r2SCAN+rVV10 + harmonic transition-state theory on rescaled rev-vdW-DF2 geometries and vibrations gives inward diffusion of O at the Ru(10-10) surface (the most weakly bound atom of an adsorbed layer of 10.1 O atoms/nm² (7 per cell), with the others left on the surface, from its most stable site up to 2.15 Å deep to that 2.15 to 4.3 Å deep) (remark: not checked against measurements; the saddle leads to a state with another adatom moved) a log10 of the rate coefficient in 1/s at 200 °C of -9.4, a log10 of the rate coefficient in 1/s at 300 °C of -5.4 and a log10 of the rate coefficient in 1/s at 400 °C of -2.7.